* ZrPS (space group P4/nmm): HISS electronic DOS in a window of about ±0.2 eV centered on the Fermi energy 0.237 states/eV per atom